With hybrid DFT (HSE06), we obtain for Cu₂ZnGa₂S₅ (space group C222) a theoretical least direct gap of 1.97 eV.
With DFT (r2SCAN), we obtain for Na₄GaS₃ (space group I4̄) a formation energy of -1.06 eV/atom.
Calculations on RaSnSe₂S (space group Pnma) with r2SCAN+rVV10 yield a formation energy of -1.23 eV/atom.
With r2SCAN+U, we obtain for RbFePdF6 (space group Pmmm) a largest atomic moment of 4.01 μB, a magnetisation of 0.00 T and a lead of parallel spins over the best other order of -89 meV per magnetic atom.